{"formula": "tetragonal In8AgCa2", "sg": "P4/mmm", "case": "neutral vacancy on the Ca sublattice, 33 atoms/cell", "xc": "HISS", "DOS within ~0.4 eV of E_F [states/eV per atom]": 0.360}
{"formula": "monoclinic Zn8Cu4Ag", "sg": "C2/m", "case": "In atom occupying a Zn lattice site (12-fold site), substituted fraction x = 1/16", "xc": "BEEF-vdW", "DOS within ~0.4 eV of E_F [states/eV per atom]": 0.188}
{"formula": "tetragonal Ru2CaP2", "sg": "I4/mmm", "case": "neutral vacancy on the Ru sublattice, 25-atom supercell, referenced to the pure elements", "xc": "r²SCAN+rVV10", "formation enthalpy [eV]": 1.91}
{"formula": "tetragonal Zn5NiTi2", "sg": "I4/mmm", "xc": "PBEsol", "lowest optical phonon frequency at Γ (imaginary shown as negative) [cm^-1]": 123.6}
{"formula": "orthorhombic Pt3Rb2Se4", "sg": "Fmmm", "xc": "PBEsol", "compression modulus [GPa]": 22}
{"formula": "orthorhombic PdTiP(001) slab", "sg": "Pnma", "case": "14.6 Å slab", "xc": "HSE06", "workfunction [eV]": 3.80}
{"formula": "hexagonal AgMg3Ca2", "sg": "P6_3/mmc", "case": "Hg atom occupying an Ag lattice site, substituted fraction x = 1/6", "xc": "PBEsol", "substitutional energy [eV]": -0.58}
{"formula": "cubic nickel(II) aluminate", "sg": "Fd-3m", "xc": "PBEsol", "second-order elastic constant C44 [GPa]": 94.95, "maximum local spin moment [Bohr magnetons]": 1.531, "isotropic Poisson ratio (VRH)": 0.381}